Computed values

r2SCAN meta-GGA gives a Ga atom (bonded to 5 O; 3.43 Å from the defect) at an O vacancy (charge 0; the missing O was bonded to 3 In; nearest metals In at 1.9 Å, In at 2.0 Å, In at 2.1 Å, Zn at 2.9 Å and Ga at 3.4 Å) in a-InGaZnO₄ obtained at a quenching rate of 3 K ps⁻¹ (remark: not checked against measurements; a learned potential made the glass; with the core hole its sign may differ) an initial-state Ga 1s core-level binding energy shift relative to the Ga average in the defect-free film of 0.28 eV and an initial-state Ga 1s core-level binding energy shift relative to the same atom in the defect-free structure of 0.05 eV.